DFT results

- ZnCdSeTe (Pmm2): GW (G0W0 from PBE) calculated minimum direct band gap 1.075 eV
- Si2CSn (R3m): rev-vdW-DF2 cell volume per atom 17.1 Å^3/atom
- CaCO3 (Pnma), -0.8% biaxial strain in the (001) plane: r2SCAN meta-GGA directional harmonic mean hole mass ⟨1/mh*⟩⁻¹ 2.744 m₀, E_strain 0.486 meV atom⁻¹, average in-plane stress (tensile positive) -0.692 GPa
- Al3CuPt (P3m1), ε_biax = -1% in the (0001) plane: r2SCAN meta-GGA DOS within ~0.2 eV of EF 0.190 states/eV per atom, E_strain 2.839 meV atom⁻¹, average in-plane stress (tensile positive) -2.891 GPa
- TiLaSO6 (P312): DFT (PBEsol) calculated VBM–CBM gap 0.00 eV
- MnSnO3 (R3c), -4.5% biaxial strain in the (0001) plane: rigid-ion Morse (force field) E_strain 45.73 meV atom⁻¹, average in-plane stress (tensile positive) -14.32 GPa
- Ni3PdGe2Si2 (Pm), ε_biax = +2.4% in the (100) plane: DFT (PBEsol) longest Si–X distance (X = first-shell neighbor) 2.851 Å, (100) out-of-plane strain -2.220 %
- ScBiO2Te (I4mm), on the lattice of ScBiO2Se: MACE-MPA-0+D3(BJ) (machine-learned potential) (remark: without LO-TO splitting) top zone-centre optical mode 508 cm⁻¹
- ZrCe3O8 (C2/m): DFT (PBE) calculated VBM–CBM gap 2.02 eV
- In2Ag3Au (P-6m2): DFT (PBEsol) a-axis length 4.729 Å, unit-cell parameter c 5.734 Å, calculated density 11.22 g/cc, nearest-neighbor distance averaged over all atoms 2.765 Å, shortest In–neighbor distance in the first coordination shell 2.731 Å, longest In–X distance (X = first-shell neighbor) 3.091 Å
- Ni2PtCoSi4 (Pm), ε_biax = +1% in the (010) plane: PET-OMat-S (machine-learned potential) E_strain 0.994 meV atom⁻¹, average in-plane stress (tensile positive) 1.262 GPa
- ZnBaAsF (P4/nmm): PET-MAD-S 1.6+D3(BJ) (machine-learned potential) cell volume per atom 21.1 Å^3/atom